Simulation summary

SrMnWO6 (strontium manganese tungsten oxide) (P312) | HSE06 | density 5.872 g/cm³ | mean NN distance 1.964 angstrom | unit-cell parameter a 5.062 angstrom | lattice constant c 5.384 angstrom | mean W-site bond distance (CN = 6) 1.908 angstrom
Zr-Co-Al compound ZrCo3Al2 (P4/mmm) | MACE-MPA-0 (machine-learned potential) | C44 78.07 GPa | isotropic Poisson ratio (VRH) 0.297 | vL (polycrystal) 6.276 km s⁻¹ | S-wave velocity of the polycrystalline material 3.370 km s⁻¹ | θD from the mean sound velocity 474.8 K
α-Mg2V2O7, -3% [010] uniaxial strain | r2SCANh | theoretical minimum vertical band gap 4.551 eV | total energy per atom referenced to zero strain 4.919 meV per atom | uniaxial stress σ (positive in tension) -4.474 GPa
InB3N4 (R3m) | r2SCAN | density 5.278 g/cm³ | mean NN distance 1.589 angstrom | unit-cell parameter a 2.791 angstrom | lattice constant c 28.44 angstrom | mean B-site bond distance (CN = 4) 1.649 angstrom
Ni8SbP2 (C2/m) | PET-OMat-S (machine-learned potential) | frequency of the lowest Γ-point optical mode (negative values denote imaginary frequencies) -33.35 cm^-1
Pd3Si4 (palladium silicide) (C2/m) | SOGGA11 | density of electronic states g(E) within roughly 0.2 eV on either side of the Fermi level 0.342 states/eV per atom
Cr-Ru compound CrRu4 (I4/m) | SevenNet-l3i5 (machine-learned potential) (remark: without LO-TO splitting) | highest phonon wavenumber at q = 0 (without LO–TO splitting) 212 cm^-1
δ-SnAu (P6_3/mmc) | OFR2 | density of electronic states g(E) within roughly 0.2 eV on either side of the Fermi level 0.322 states/eV per atom | average Fermi velocity 11.37 10⁵ m/s
In2SeS (P21/m) | LDA | mh* (harmonic average over directions) 0.150 m₀
MnFeSe2 (P-4m2) | rev-vdW-DF2 | element-resolved orbital moment for the most magnetic element 0.024 Bohr magnetons
InTaO4 (indium tantalum oxide) (Cmcm) | mBEEF | theoretical minimum vertical band gap 4.093 eV
CSe2 (P4_2/mnm), pressurized to 4.5 GPa | rev-vdW-DF2 | V/N 22.2 Å³ per atom
Ni9AuSb2 (P4/mmm) | SevenNet-l3i5 (machine-learned potential) | arithmetic mean of the Voigt and Reuss shear moduli 57.22 GPa | aggregate Young's modulus Y (VRH) 154.5 GPa | C11 229.2 GPa | C12 135.6 GPa | C13 145.9 GPa | C33 230.9 GPa
Ti3C2As (P6_3/mmc), ε_biax = -3% in the (10-10) plane | rev-vdW-DF2 | density of electronic states g(E) within roughly 0.4 eV on either side of the Fermi level 0.383 states/eV per atom
Fe-Co-Ni compound Fe5CoNi2 (I4/mmm), ε_biax = -1% in the (001) plane | PBEsol | out-of-plane strain normal to (001) 0.932 %
CdMnOS (Pmmn), +−+− spin arrangement | OFR2 (remark: doubtful) | energy relative to the solution from a ferromagnetic initial guess -62.57 meV per Mn atom